DFT results

Calculations on a Cl atom (in Cl3Ge; bonded to Ge) of reacted GeCl4 (split into Cl3Ge (on Hf and O) and Cl (on Hf)) on monoclinic HfO2(-111) hydroxylated to 2.3 bridged and 2.3 terminal OH groups/nm² (at a coverage of 0.76/nm²) with PBEsol ΔSCF on r²SCAN+rVV10 geometries (remark: not checked against measurements; other products may be lower) yield a core-level Cl 2p3/2 binding-energy shift (relative to Cl bonded to Ge in gaseous GeCl4) of -2.84 eV.